First-principles data

formula & symmetry & theory & net magnetization [μB/atom] \\
\hline
wolframite-type MnMoO$_{4}$ & P2/c & hybrid DFT (HSE06) & 0.00 \\